Computed values

formula, space group, case, theory, remark, Fermi-contact hyperfine coupling a for silicon-29 [MHz], A_dip(²⁹Si) (A∥ = A_iso + 2A_dip) [MHz]
4H-SiC, P63mc, "interstitial C next to interstitial F, 4H polytype, charge -2, spin 1/2, about Cs symmetry, nucleus: Si with 5 C at 1.90 to 1.93 Å, 1.93 Å from the atom with the most spin", r2SCAN on HSE06 geometries, the isotropic part lacks core polarization, 50.5, -3.40
diamond cubic silicon, Fd-3m, "defect pair of F at an interstitial site and substitutional C (F_i–C_Si), charge 0, spin 1/2, about Cs symmetry, nucleus: Si with 4 Si at 2.33 to 2.36 Å, 3.47 Å from the atom with the most spin, mean of 2 alike", HSE06, this charge is never the stable one; probably depends on the cell's size; the isotropic part lacks core polarization, -20.1, -0.32
quartz (silicon dioxide), P3_221, "defect pair of a P substitutional on Si and a Ga substitutional on Si (PSi–GaSi), charge -1, spin 1/2, about C1 symmetry, nucleus: Si with 4 O at 1.61 to 1.62 Å, 3.03 Å from the atom with the most spin", r2SCAN on HSE06 geometries, this charge is never the stable one; the isotropic part lacks core polarization, 2.98, -1.16
beta-silicon nitride, P6_3/m, "vacant N site (VN), charge +2, spin 1/2, on the N site with 3 Si at a mean 1.73 Å, about Cs symmetry, nucleus: Si with 3 N at 1.68 Å, 3.49 Å from the atom with the most spin", r2SCAN on HSE06 geometries, this charge is never the stable one; the isotropic part lacks core polarization, -106, -14.0